Simulation summary

HfY₂Lu₂Ge₂O₁₂ in C2/m, monoclinic, temperature: 300 by Boltzmann equation in PET-MAD, on a structure that the potential relaxed and DFT didn't -> wave-like tunneling fraction of κL at 300 K from the Boltzmann transport equation with a machine learning potential 4.47 %, fraction of the scattering of heat-carrying phonons arising from four-phonon (4ph) processes at 300 K in a Boltzmann transport calculation with a machine learning interatomic potential (MLIP) 2.7 %, phonon mean free path at 50% cumulative lattice thermal conductivity at 300 K (BTE, machine-learning potential) 76.6 nm, lattice thermal conductivity κa at 300 K (Boltzmann transport, ML potential) 11.82 W/m·K, bb component of the lattice thermal conductivity tensor at 300 K (BTE with MLIP force constants) 11.19 W/m·K, phonon thermal conductivity along the c axis at 300 K from the BTE with an ML potential 8.46 W/m·K
HgCu₂O₂ in C2/m, monoclinic by r2SCAN+U -> bulk modulus B0 38 GPa
silver cyanate (AgOCN) in P2₁/m, monoclinic by rev-vdW-DF2 -> formation energy per atom -0.3 eV per atom; vs measured: formation enthalpy -21.1 kcal/mol (cyanate, 298 K)
layered trirutile MoNbLiO₆ by r2SCANh -> computed minimum vertical gap between the valence and conduction bands 3.37 eV, crystallographic density Dx 4.84 g/cm^3
V₃Mn₂Pb₂NaO₁₂ in I4₁/acd, tetragonal by r2SCAN+U -> formation energy per atom -2.2 eV per atom
zinc metaborate (ZnB₂O₄) in I4̄, tetragonal, temperature: 300, mass of: Zn, mass: 9.0 by Boltzmann equation in r2SCAN, with Zn's mass set to 9 -> average lattice thermal conductivity at 300 K (BTE, r2SCAN) with the atomic mass of one element changed 60.38 W/m·K, lattice thermal conductivity along the most conductive direction at 300 K (BTE, r2SCAN, atomic mass of one element changed) 60.47 W/m·K, κ_lat along the lowest-conductivity axis (T = 300 K, BTE, r²SCAN, mass of one atomic species changed) 60.20 W/m·K, ratio of κph along the most conductive direction to that along the least conductive at 300 K with one element assigned a different mass (Boltzmann transport, r²SCAN meta-GGA) 1.00, r2SCAN BTE isotope-pure κph at T = 300 K, averaged over directions, with one element assigned a different mass 61.46 W/m·K, r²SCAN BTE mode-averaged phonon linewidth normalized by frequency at 300 K with mass substitution on one element 0.55 %
MoScC₂ in R3̄m, rhombohedral by DFT-r2SCAN -> modulus of rigidity 183 GPa, modulus of elasticity 445 GPa
GaHg₃Er₂ in P3m1, trigonal by phonons alone in r2SCAN, at 300 K -> electron mean free path λ at 300 K (r2SCAN) 4.6 nm
magnesium hexafluorogermanate (MgGeF₆) in R3̄, rhombohedral by DFT-r2SCAN -> modulus of rigidity 40 GPa, modulus of elasticity 83 GPa
SrGeN₂ in P2₁/c, monoclinic by DFT-r2SCAN -> modulus of rigidity 33 GPa, modulus of elasticity 88 GPa
Ga7Hf16N16Cl16 in P-3 by r2SCAN+rVV10 -> formation energy per atom -1.8 eV per atom
MgP₂ in Pna2₁, orthorhombic, (2 0 1)-oriented surface by DFT-r2SCAN -> surface formation energy 0.7 J m-2